First-principles data

hafnium monoboride (P21/m) / BEEF-vdW / calculated energy band gap 0.00 eV [expt.: HfB (cubic, Fm-3m): band gap 0 eV (a metal, no gap)]
Cd3HgS2Te2 (R3m) / Stillinger-Weber (force field) / lowest ω_opt(Γ) (< 0 if imaginary) 36.47 1/cm
IrNi (P4/mmm) / DFT-HSE06 / electronic density of states near the Fermi level (within about 0.2 eV) 0.641 states/eV per atom / average Fermi velocity 7.037 10⁵ m/s
Fr2K2BrCl3 (Pm) / DFT-HSE06 / calculated energy band gap 5.47 eV
TaPd2 (Cmcm) / DFT-PBEsol / formation energy -0.47 eV per atom
CsCl-type IrAl, +1.5% biaxial strain in the (110) plane / DFT-r2SCAN / lowest ω_opt(Γ) (< 0 if imaginary) 260.3 1/cm
cobalt monoboride (Pnma), +1.6% biaxial strain in the (001) plane, other dimensions held / DFT (LDA) / electronic density of states near the Fermi level (within about 0.2 eV) 0.244 states/eV per atom
ScNi5Al4 (P4/mmm) / MACE-MPA-0 (machine-learned potential) / K0 149 GPa
YScIn2N4 (R-3m) / DFT-HSE06 / calculated min. direct gap 2.964 eV
Sc2CuAg (P4/mmm) / OFR2 (remark: doubtful) / electronic density of states near the Fermi level (within about 0.2 eV) 0.718 states/eV per atom / average Fermi velocity 3.937 10⁵ m/s
SnZn4Te2Se3 (Cm) / DFT-r2SCAN / mh* (harmonic average over directions) 0.633 m0
Hf2WAu (P4/mmm) / DFT-HSE06 / C13 122.2 GPa / C33 192.5 GPa / C44 63.11 GPa / Poisson's ratio (Hill) 0.347 / longitudinal sound speed in the polycrystalline material 3.783 km s⁻¹ / transverse elastic wave velocity in the polycrystal 1.832 km s⁻¹